DFT results

Q: What does B3LYP-D4/C-PCM with no outer waters give for [Zr(H2O)8]⁴⁺ in aqueous solution (singlet, square-antiprismatic coordination)?
A: The shortest bond length from Zr to water is 2.207 Å and the longest bond length from Zr to water is 2.224 Å.